Calculated properties

We ran DFT-r2SCAN on hexagonal Hf6OsSb2 (P-62m) and found that its crystallographic density D_x is 13.15 g/cm³, its atomization energy per atom is 6.25 eV per atom and its DOS at the Fermi level is 0.61 per eV per atom.